DFT results

LuSCl in Pmmn / r²SCAN+rVV10 / centroid of the occupied Cl 3p PDOS (E_VBM = 0) -2.67 eV
Na3CdIn3Br8 in No. 166 / r²SCAN+rVV10 / centroid of the occupied Br 4p PDOS (E_VBM = 0) -2.42 eV
YCuZnAs2 in No. 156 / r2SCAN / centroid of the occupied As 4s PDOS (E_VBM = 0) -11.95 eV / number of electrons in occupied 4p states per As atom 4.3 / centroid of the occupied As 4p PDOS (E_VBM = 0) -3.74 eV
SrCdGeCl6 in No. 102 / r²SCAN+rVV10 / centroid of the occupied Cl 3p PDOS (E_VBM = 0) -2.14 eV
Rb3Ca2US6 in No. 12 / r²SCAN+rVV10 / centroid of the occupied S 3p PDOS (E_VBM = 0) -1.70 eV
KTlIn2Br4 in P2/m / r²SCAN+rVV10 / centroid of the occupied In 5s PDOS (E_VBM = 0) -2.84 eV / number of electrons in occupied 5p states per In atom 0.8 / number of electrons in occupied 4p states per Br atom 5.4 / centroid of the occupied Br 4p PDOS (E_VBM = 0) -2.77 eV
pyrargyrite silver thioantimonite / r2SCAN / centroid of the occupied S 3p PDOS (E_VBM = 0) -3.58 eV
K3NaCe2S6 in No. 12 / r²SCAN+rVV10 / centroid of the occupied S 3p PDOS (E_VBM = 0) -0.90 eV